| formula | symmetry | theory | result |
|---|---|---|---|
| Al4 Au3 Cu1 Sr2 | P-4m2 | r²SCAN | bulk resistivity times mean free path along the axis where the product is largest 29.6 ×10⁻¹⁶ Ω m² |
| Ni1 Pt9 Rh2 | P4/mmm | HSE06 | theoretical band gap 0.00 eV |
| Ba1 Cs1 O4 U1 | I4mm | r2SCAN+U | unsigned on-site spin magnetic moment (U, w/ SOC) 0.81 Bohr magnetons |
| Ba1 Cl5 K1 Mn1 | C2/c | r2SCAN+U+rVV10 shifted to the HSE06 gap | optical absorption edge at 1 μm⁻¹ (direct transitions only) 5.73 eV; theoretical optical absorption onset relative to E_g 0.17 eV; optical absorption edge at 10 μm⁻¹ (direct transitions only) 6.68 eV; absorption coefficient at 589 nm from direct transitions 0.00 per μm; theoretical maximum power conversion efficiency of a 0.5 μm thick solar cell from direct absorption 0.0 % |
| FrBiTe2 | R-3m | r2SCAN+rVV10 | in-plane (ab) electron effective mass 0.13 m₀; electron m* (∥ c) 0.96 m₀ |
| Ba3InAs3 | Pnma | r2SCAN+rVV10 shifted to the HSE06 gap | n(0) 3.06; ε_∞ 9.36; refractive index at a wavelength of 589 nm 3.72; optical anisotropy Δn in the long-wavelength limit 0.108; Δn at 589 nm 0.238; optical absorption edge at 1 μm⁻¹ (direct transitions only) 1.27 eV |
| At2 Ba3 O2 | C2/m | r2SCAN+rVV10 | energy above the hull (EAH) 22 meV/atom; volumetric mass density 6.11 g/cm3; SOC-corrected formation energy -2.397 eV/atom |
| orthoferrite ytterbium ferrite | Pnma | r2SCAN+U | VB1–VB2 splitting in the spin channel of the VBM 0.00 eV |